Simulation summary

HSE run on V5Mo (#123) (remark: without LO-TO splitting) finished: maximum zone-center phonon frequency (no LO-TO splitting) = 287 cm⁻¹
GGA-PBEsol run on Cs2NaCdF6 (#225), +3.6% (001) biaxial strain, out-of-plane dimension fixed (remark: without LO-TO splitting) finished: maximum zone-center phonon frequency (no LO-TO splitting) = 377 cm⁻¹
r²SCAN run on Sr4CdCuP2As2 (Pm) (remark: without LO-TO splitting) finished: maximum zone-center phonon frequency (no LO-TO splitting) = 339 cm⁻¹
GGA-PBEsol run on CdHg2Zn2Se5 (#119) (remark: without LO-TO splitting) finished: maximum zone-center phonon frequency (no LO-TO splitting) = 211 cm⁻¹